DFT results

Crystal & Symmetry & System & Method & Remark & Result & lab value \\
\hline
TaAsO & P2₁/c, monoclinic & - & DFT (r2SCAN) & - & density of states within about 0.4 eV of the Fermi level 0.339 states/eV per atom & - \\
Sc₄Se₃Te₃ & P2/m, monoclinic & - & PBE+D3(BJ) & - & lattice constant a 6.842 Å; lattice constant b 3.944 Å; lattice constant c 9.845 Å; density 5.120 g/cm³; mean distance to the nearest neighbour 2.705 Å; β of the conventional cell 102.6 ° & - \\
monoclinic hafnium oxide & P2₁/c, monoclinic & - & PBE0 & - & calculated widest gap near the Fermi level 6.405 eV; calculated gap between filled and empty levels 6.405 eV & band gap 6.0 eV (monoclinic, approximate) \\
Pt₂SnS₂Se₄ & C2, monoclinic & 2D sheet, layer count 1 & DFT-LDA & - & electron affinity 4.56 eV & - \\
CsCl-type ruthenium monosilicide(110) surface & Pm-3m, cubic & 6.1 Å thick & DFT-LDA & - & surface energy 2.08 J/m2 & - \\
ZnCdTe₂ & I-42d, tetragonal & - & DFT (PBEsol) & - & formation energy -0.38 eV/atom & - \\
tetragonal ErLiO₂(001) surface & - & 7.8 Å thick & DFT (PBE) & - & mean distance to the nearest neighbour 2.221 Å; distance between the film's outermost nuclei 5.728 Å; shortest distance between two atoms 2.214 Å & - \\
bcc indium(001) surface & - & 5.7 Å thick & DFT (PBE) & - & work function 4.00 eV & In (I4/mmm): work function 4.1 eV \\
Hf₃CeO₈ & Pm-3m, cubic & - & DFT (r2SCAN) & doubtful: it includes the strain energy of another functional's geometry & formation energy -3.77 eV/atom & - \\
Ga₂InN₃ & Cmc2₁, orthorhombic & - & HSE06@PBE & - & calculated band gap 1.93 eV & - \\
Mo₃WN₄ & P-3m1, trigonal & - & DFT-LDA & - & density of states within about 0.4 eV of the Fermi level 0.387 states/eV per atom & - \\
GeSb₂Se₄ & R-3m, rhombohedral & - & DFT (PBEsol) & - & volume 23.5 Å³/atom & - \\
In₈Se₅S₃ & Pm, monoclinic & neutral S-on-Se antisite (SSe) (site 1 of 5), pure-element reservoirs, 32-atom supercell & PBE+D3 & doubtful: it includes the strain energy of another functional's geometry & formation energy -0.19 eV & - \\
Si₂GeSn(11-20) surface & P3m1, trigonal & 6.1 Å thick hydrogen-passivated film & DFT (PBE) & - & calculated band gap 1.82 eV & - \\
Ba₂AlNbO₆ (barium aluminum niobate) & P4/mmm, tetragonal & neutral O monovacancy (VO) (next to 2 Nb), 30-atom host supercell & DFT (PBEsol) & doubtful: the moment doesn't fit the electron count, so bands are partly filled on this k-mesh & net spin moment of the cell 1.251 μB; largest spin moment on one atom 0.220 μB & - \\
GaInAsSb(11-20) surface & R3m, rhombohedral & 4.3 Å thick & DFT (PBEsol) & - & calculated band gap 1.31 eV & - \\
Sr (strontium) & Fm-3m, cubic & (001) surface plane, 9.0 Å thick & RPBE & doubtful: it includes the strain energy of another functional's geometry & surface energy 0.29 J/m2 & - \\
ScCu(010) surface & Cmcm, orthorhombic & 9.9 Å thick & PET-OMAD-S (machine-learned potential) & - & surface energy 1.10 J/m2 & - \\
MgZn5Se3Te3 & P3m1 & neutral H interstitial, 36-atom cell, from the pure elements & PET-OMat-S (machine-learned potential) & - & formation energy 0.93 eV & - \\
In₂Cd₂O₅ & P-3m1, trigonal & 2D sheet, layer count 1 & HSE06@PBE & - & ionization potential 8.87 eV & - \\
Ta₃Zr₂ & R-3m, rhombohedral & - & DFT (PBEsol) & - & formation energy 0.12 eV/atom & - \\
Pb4Zr2HfSnO12 & I4mm & - & hybrid DFT (HSE06) & - & calculated band gap 3.34 eV & - \\
TiZrHfN₃ & P3m1, trigonal & neutral Zr-on-Ti antisite (ZrTi), 24-atom supercell at +1.5% (0001) epitaxial strain & DFT-LDA & - & density of states within about 0.4 eV of the Fermi level 0.328 states/eV per atom & - \\
half-Heusler SnCuMg(110) surface & - & 8.7 Å thick & DFT (PBEsol) & - & work function 4.32 eV & - \\